Simulation summary

* Ca2PoTe (P4/mmm): r²SCAN Debye temperature from elastic constants 223.8 K
* LaRuIn4 (Pmma): GGA-PBEsol Debye temperature from elastic constants 254.3 K
* Ga3AlP3As (Pm): PET-OMAD-S (machine-learned potential) Debye temperature from elastic constants 383.8 K
* HfZrMnSi2 (C2/m): GGA-PBEsol Debye temperature from elastic constants 457.6 K
* MgLu2TiO6 (R-3): GGA-PBEsol Debye temperature from elastic constants 466.4 K
* Zr2TaTiO8 (C222): SevenNet-l3i5 (machine-learned potential) Debye temperature from elastic constants 362.0 K
* GaAl4As5 (I-4m2): PET-OMAD-S (machine-learned potential) Debye temperature from elastic constants 352.5 K
* Sc3ZnC (Cmcm): HSE Debye temperature from elastic constants 423.9 K
* Hf5TiMo2N8 (P2/m): PET-OMat-S (machine-learned potential) Debye temperature from elastic constants 459.7 K
* YbPd2Pt (P4/mmm): r²SCAN (remark: doubtful) Debye temperature from elastic constants 255.4 K
* Ba2Sr4Te5S (P-1): HSE Debye temperature from elastic constants 208.1 K
* Co2PtRh12 (I4/m): PET-OMat-S (machine-learned potential) Debye temperature from elastic constants 444.1 K